Computed values

r2SCAN+D3(BJ) gives lanthanum dibromide [R3m, No. 160] (+2.4% equibiaxial strain in (0001)) a softest optical mode frequency at q = 0 (negative if unstable) of 63.87 cm⁻¹. TPSS predicts that PdNiCuIn [I-4m2, No. 119] has an average volume per atom of 14 A^3/atom. PBEsol predicts that LiLuS2 [R-3m, No. 166] has an orientationally averaged refractive index in the long-wavelength limit of 2.514 and a n_e − n_o of -0.263. r2SCAN gives FeCo [Amm2, No. 38] (remark: doubtful: it relaxed to a cell whose proportions differ from the given one's by over 8%) a ΔE_f of 0.0 eV atom⁻¹. PBEsol predicts that CsErS2 [R-3m] (+1.2% biaxial strain in the (0001) plane) has a magnetic moment of 0.8 Bohr magnetons per atom. LDA gives tin(IV) fluoride [I-43m, No. 217] (remark: without LO-TO splitting) a highest-frequency Γ mode without LO–TO splitting of 586 cm⁻¹. r2SCAN-L predicts that Ga3SbN3As [P3m1, No. 156] has an average volume per atom of 16 A^3/atom. rVV10 predicts that TiClI3 [P63mc] (at 3 GPa) (remark: without LO-TO splitting) has a highest-frequency Γ mode without LO–TO splitting of 442 cm⁻¹.